First-principles data

Calculations on hole transport in SbS2 [C2/m] with HSE06 + spin-orbit coupling yield a thermopower S with 1e+18 carriers/cm³ at 900 K of 681 μV/K, a thermopower S with 1e+19 carriers/cm³ at 900 K of 483 μV/K, a thermopower S with 1e+20 carriers/cm³ at 900 K of 291 μV/K and a thermopower S with 1e+21 carriers/cm³ at 900 K of 127 μV/K.
Calculations on conduction electrons in ordered Cd0.5Zn0.5Se [Pmn2_1] with r2SCAN + spin-orbit coupling yield a thermopower S with 1e+18 carriers/cm³ at 900 K of -368 μV/K, a thermopower S with 1e+19 carriers/cm³ at 900 K of -184 μV/K and a thermopower S with 1e+20 carriers/cm³ at 900 K of -63 μV/K.
With HSE06 + spin-orbit coupling, we obtain for conduction electrons in Sr4Ti3O10 [I4/mmm] a thermopower S with 1e+18 carriers/cm³ at 900 K of -641 μV/K, a thermopower S with 1e+19 carriers/cm³ at 900 K of -443 μV/K, a thermopower S with 1e+20 carriers/cm³ at 900 K of -248 μV/K and a thermopower S with 1e+21 carriers/cm³ at 900 K of -94 μV/K.
Calculations on electrons in ZnAl2Se2S2 [C2] with HSE06 + spin-orbit coupling yield a thermopower S with 1e+18 carriers/cm³ at 900 K of -528 μV/K, a thermopower S with 1e+19 carriers/cm³ at 900 K of -335 μV/K and a thermopower S with 1e+20 carriers/cm³ at 900 K of -184 μV/K.
Calculations on hole transport in SnO(SO4) [C2/c] with r2SCAN + spin-orbit coupling (remark: The holes are so heavy that they may hop rather than move in bands, which the calculation assumes) yield a thermopower S with 1e+18 carriers/cm³ at 900 K of 832 μV/K, a thermopower S with 1e+19 carriers/cm³ at 900 K of 634 μV/K, a thermopower S with 1e+20 carriers/cm³ at 900 K of 435 μV/K and a thermopower S with 1e+21 carriers/cm³ at 900 K of 233 μV/K.
With r2SCAN + spin-orbit coupling, we obtain for hole transport in ZrS2 [R-3m] (remark: The undoped crystal's own electrons and holes change the coefficient by 10 μV/K or more up to 10¹⁸ per cm³ at 900 K, and the second set's often at heavier doping and lower temperature too. Those values hang on the gap, and on giving electrons and holes the same relaxation time. r2SCAN usually makes a gap too narrow. HSE06 gives these bands a gap of 1.62 eV) a thermopower S with 1e+18 carriers/cm³ at 900 K of 590 μV/K, a thermopower S with 1e+19 carriers/cm³ at 900 K of 509 μV/K, a thermopower S with 1e+20 carriers/cm³ at 900 K of 313 μV/K and a thermopower S with 1e+21 carriers/cm³ at 900 K of 135 μV/K.
With HSE06 + spin-orbit coupling, we obtain for hole transport in Ruddlesden–Popper Ba3Zr2O7 a thermopower S with 1e+18 carriers/cm³ at 900 K of 870 μV/K, a thermopower S with 1e+19 carriers/cm³ at 900 K of 672 μV/K, a thermopower S with 1e+20 carriers/cm³ at 900 K of 473 μV/K and a thermopower S with 1e+21 carriers/cm³ at 900 K of 276 μV/K.
With r2SCAN + spin-orbit coupling, we obtain for holes in CdAl4As4S [R3m] a thermopower S with 1e+18 carriers/cm³ at 900 K of 632 μV/K, a thermopower S with 1e+19 carriers/cm³ at 900 K of 436 μV/K, a thermopower S with 1e+20 carriers/cm³ at 900 K of 254 μV/K and a thermopower S with 1e+21 carriers/cm³ at 900 K of 122 μV/K.